Computed values

ClLuMoO4 (space group P-1) was studied in PET-MAD-S 1.6 (machine-learned potential) (remark: without LO-TO splitting), where its highest zone-center phonon frequency equals 932 cm-1.
Within r²SCAN, HfO4Sn (space group C2/c) is found to have a shortest distance from O to its first shell of neighbours of 1.991 Å and a longest distance from O to its first shell of neighbours of 2.216 Å.